DFT results

| Compound | Space group | System | Method | Remark | Result |
|---|---|---|---|---|---|
| a-SiO$_2$ with a surface OH coverage of 4.1 per nm² | - | (cyclopentadienyl)tris(dimethylamido)hafnium adsorbed on a full inhibitor layer of trimethoxy(phenyl)silane (bound by SiPh(OMe)3 + H* → SiC8H11O2* + CH4O; 2.1 per nm²), cell footprint 1.45 nm², gas pressure set to 10 Pa | transition-state theory on optB88-vdW//r2SCAN+rVV10 | not checked against measurements; one patch of a glass that a learned potential made; the slab has a lower form; with estimated vibrations | log10 of the equilibrium fractional coverage by the intact molecule, ignoring reactions (250 °C) -6.4 |
| hydroxylated m-ZrO$_2$($\bar{1}$11) slab carrying 4.5 bridging OH per nm² | - | tetrakis(dimethylamido)hafnium adsorbed on a full inhibitor layer of butanal (bound by butanal + H* → C4H9O*; 3.0 per nm²), less one molecule per cell,, cell footprint 1.33 nm², gas pressure set to 10 Pa | transition-state theory on r2SCAN+rVV10 | not checked against measurements; with estimated vibrations | log10 of the equilibrium fractional coverage by the intact molecule, ignoring reactions (250 °C) -1.9 |
| free pair of neutral antimony and lead atoms | - | lowest-lying state found, unrestricted orbitals | scalar-relativistic r2SCAN | - | net number of unpaired spins (1.6 Å apart) 1; net number of unpaired spins (1.8 Å apart) 1; net number of unpaired spins (2 Å apart) 1; net number of unpaired spins (2.2 Å apart) 1; net number of unpaired spins (2.4 Å apart) 1 |
| (111) SrTiO$_3$/LaScO$_3$ perovskite SL | - | alternating 3 and 1 cation layers, stress-free, space group P1, pseudocubic axes with a ≤ b ≤ c | LDA | the same calculation in PBEsol on the r2SCAN+rVV10 structure missed its lab check | optical permittivity along a 5.77; optical permittivity along b 5.81; optical permittivity along c 5.77 |
| 3-layer stack of WSi2N4 in AbBcBbA CaAbAaC AcCbCcA stacking | - | stacking sequence read from the bottom up, capital letters denote anions | LDA | not checked against measurements | spacing between the facing atomic planes of layers 1 and 2 (from the bottom) 3.001 Å; spacing between the facing atomic planes of layers 2 and 3 (from the bottom) 2.851 Å |
| amorphous multicomponent oxide with In, Ga and Zn cations in a mole ratio of 5:1:6 | - | O atom (bonded to 2 In and 2 Zn; 3.28 Å from the defect) at an O vacancy (charge 0; the missing O was bonded to 3 In and 1 Zn; nearest metals In at 1.5 Å, Zn at 1.8 Å, In at 2.3 Å, In at 2.9 Å and Zn at 3.3 Å) | HSE06 on r2SCAN geometries | such values missed their lab check; a learned potential made the glass | quadrupole coupling C_Q of ¹⁷O -2.53 MHz |
| bare (0001) face of cobalt | - | reaction CoCp2 → C10H9Co* + H* (by C-H scission; CoCp2 = bis(cyclopentadienyl)cobalt) at a full inhibitor layer of acetylacetone (enol) (bound by Hacac → C5H7O2* + ½ H2; 2.7 per nm²), less one molecule per cell,, simulation cell cross-section 1.47 nm² | optB88-vdW//r2SCAN+rVV10 | not checked against measurements; its electronic state is in doubt | transition-state energy (relative to the separated reactants) -0.69 eV; activation barrier (from the adsorbed state) 0.58 eV; shift of the transition-state energy by the inhibitor (inhibited less uninhibited surface, each at its best site) 0.33 eV; reaction energy (from the separated reactants to the adsorbed products) -1.33 eV |
| InGaZnO$_4$ (amorphous, low density, 5.53 g/cm³) | - | O atom (bonded to 1 In, 2 Ga and 1 Zn at 1.87 to 2.59 Å), quenched, defect-free, sample ID 8 | r2SCAN | such values missed their lab check; a learned potential made the glass | quadrupole coupling C_Q of ¹⁷O 4.03 MHz; field-gradient asymmetry η 0.29 |
| gaseous HfHCl2 | - | name: dichlorohydridohafnium | binary-encounter-Bethe (BEB) theory on Hartree-Fock orbitals with an ωB97M-V threshold | not checked against measurements; Hartree-Fock's electronic state may differ from DFT's | total electron-impact ionization cross section at 50 eV 10.5 Å²; total electron-impact ionization cross section at 70 eV 10.9 Å²; total electron-impact ionization cross section at 100 eV 10.4 Å²; total electron-impact ionization cross section at 200 eV 7.99 Å²; total electron-impact ionization cross section at 500 eV 4.59 Å²; total electron-impact ionization cross section at 1000 eV 2.76 Å² |
| free pair of neutral aluminum and gallium atoms | - | lowest-energy state found, classical scattering from the repulsive branch, Al incident on Ga at rest, as a function of laboratory energy | scalar-relativistic r2SCAN | not checked against measurements | nuclear stopping cross section (at 139 eV) 169 eV Å²; nuclear stopping cross section (at 416 eV) 298 eV Å²; nuclear stopping cross section (at 1387 eV) 493 eV Å²; nuclear stopping cross section (at 4161 eV) 681 eV Å² |
| an isolated pair of neutral Al and Tl atoms | - | lowest electronic state found, classical scattering by the repulsive part of the potential, by centre-of-mass energy | scalar-relativistic LDA | not checked against measurements | momentum-transfer cross section (at 100 eV) 4.09 Å²; momentum-transfer cross section (at 300 eV) 2.53 Å²; momentum-transfer cross section (at 1000 eV) 1.31 Å²; momentum-transfer cross section (at 3000 eV) 0.657 Å² |
| zinc-blende Ge$_{0.5}$Si$_{0.5}$ | F$\bar{4}$3m | aluminum on the silicon site (AlSi), modeled as ordered, q = -1 defects at 1E20/cm³, no phonon scattering by electrons or holes | PBEsol (partly with r2SCAN force constants) + T-matrix and Boltzmann transport | the same calculation in r2SCAN missed its lab check on dopants that give free carriers; the change in the bonds probably reaches beyond the atoms calculated; the real, disordered material conducts heat much less well | mean phonon-defect scattering rate from the mass change alone (0.5 THz) 2.8e-06 ns⁻¹; mean phonon-defect scattering rate from the mass change alone (1 THz) 4.8e-05 ns⁻¹; mean phonon-defect scattering rate from the mass change alone (1.5 THz) 0.00029 ns⁻¹; mean phonon-defect scattering rate from the mass change alone (2 THz) 0.0015 ns⁻¹; mean phonon-defect scattering rate from the mass change alone (3 THz) 0.016 ns⁻¹; mean phonon-defect scattering rate from the mass change alone (4 THz) 0.013 ns⁻¹ |
| reaction Ru(CH3C(CH2)CHC(CH2)CH2)(EtCp)* → Ru(EtCp)* + CH3C(CH2)CHC(CH2)CH2* on Ru(10-15) | - | - | RPBE//rev-vdW-DF2 | this method puts whole depositions too far uphill | reaction energy (each species adsorbed separately) -1.38 eV |
| amorphous multicomponent oxide with In, Ga and Zn cations in a mole ratio of 4:1:1 | - | hydroxyl's O at interstitial H (charge +1) | r2SCAN with a full core hole | such values missed their lab check; a learned potential made the glass; some sites aren't minima in HSE06; some sites include a lasting rearrangement of the glass | onset of the O K-edge absorption (where the cross-section reaches 0.25 Mb, with 1 eV broadening, calibrated to ZnO's measured peak, mean over the 5 sites where it's bonded to 3 In) 533.30 eV; centroid of the O K-edge absorption (over 528 to 548 eV, with 1 eV broadening, calibrated to ZnO's measured peak, mean over 16 sites) 539.36 eV; centroid of the O K-edge absorption (over 528 to 548 eV, with 1 eV broadening, calibrated to ZnO's measured peak, lowest of 16 sites) 538.94 eV; centroid of the O K-edge absorption (over 528 to 548 eV, with 1 eV broadening, calibrated to ZnO's measured peak, highest of 16 sites) 539.90 eV; scatter (1σ) of the centroid of the O K-edge absorption (over 16 sites) 0.26 eV; centroid of the O K-edge absorption (over 528 to 548 eV, with 1 eV broadening, calibrated to ZnO's measured peak, mean over the 3 sites where it's bonded to 2 In) 539.27 eV |
| Al,Ta-codoped polar orthorhombic HfO$_2$ (Pca2₁) with 6.25% Al and 6.25% Ta on the cation sites | - | stress-free, one Hf$_{28}$Al$_2$Ta$_2$O$_{64}$ SQS, homogeneous ferroelectric reversal along the tetragonal-mediated path | r2SCAN+rVV10 | not checked against measurements; the tetragonal structure is distorted | switching barrier 53.9 meV per formula unit; energy of the reversed state relative to the start, with the dopants left in place 2.5 meV per formula unit; spontaneous polarization (half the charge switched along c) 49.3 μC/cm² |
| non-crystalline In-Sn-Zn oxide with In, Sn and Zn in a 3:1:2 molar ratio | - | - | HSE06 | a learned potential made the glass; not checked against measurements; this method's gaps are too narrow, to judge by measurements on In-Ga-Zn oxides; larger cells give narrower gaps | calculated gap with tail states 2.09 eV |
| Ga adatom on a freestanding GaS monolayer | - | - | r2SCAN+rVV10 | not checked against measurements | formation energy when neutral (from solid Ga) 2.24 eV; formation energy when neutral (Ga-rich) 2.24 eV; formation energy when neutral (S-rich) 3.71 eV |
| alpha-Al$_2$O$_3$ | R$\bar{3}$c | hydrogen interstitial defect adjacent to germanium on the aluminum site (H$_\text{i}$–Ge$_\text{Al}$), defect charge +1, electron spin 1/2, point symmetry ~C1 | HSE06 | this charge is never the stable one | net spin on all the Al atoms 0.02 electrons; net spin on all the Ge atoms 0.42 electrons; net spin on all the H atoms 0.01 electrons; net spin on all the O atoms 0.55 electrons |
| the Σ29 (423)[11-2] symmetric tilt grain boundary in CsCl-type RhAl | - | - | RPBE | not checked against measurements | work of separation 2.50 J/m² |
| dissociation of an isolated GeHCl molecule into GeCl and H⁻ upon capture of a free electron | - | - | ωB97M-V//ωB97X-D3(BJ) | not checked against measurements | thermochemical threshold energy at 0 K 2.01 eV |
| zinc-blende AlP | - | arsenic on the aluminum site (AsAl), defect charge +2, carrier-phonon scattering not included | r2SCAN + T-matrix and Boltzmann transport | this method missed its lab check on dopants that give free carriers; the defect's scattering is probably a little low | threshold defect concentration (lowering the lattice thermal conductivity at 300 K by 10%) 1e+19 cm⁻³; threshold defect concentration (lowering the lattice thermal conductivity at 300 K by 50%) 1.3e+20 cm⁻³ |
| lone In atom on a substrate-free pristine 1T-PtSe$_2$ single layer | - | where the adatom comes to rest | r2SCAN+rVV10 | - | Bader charge of In 0.62 e; shortest In-Se distance 2.90 Å |
| Si | - | oxygen interstitial defect adjacent to substitutional arsenic (O$_\text{i}$–As$_\text{Si}$), charge state +1, Cs symmetry | PBEsol at r2SCAN's lattice | - | mean distance from O to 2 Si neighbours (for the defect's O, 64-site cell, one k-point) 1.633 Å |
| hexagonal Ta$_2$AlC | P6$_3$/mmc | vacancy-assisted copper migration, substitutional on the Al site, paired with V_Al | r2SCAN | this method missed its lab check; diffusion in real samples may be far faster | activation energy of diffusion with equilibrium vacancies (against bulk Al) 3.76 eV |